[rMS-RPBEl] PbSiGe6 [I-4, #82] (remark: doubtful: it includes the strain energy of another functional's geometry): PbGe3–SiGe3 mixing energy (I-42d endmembers as reference) = 27.48 meV atom⁻¹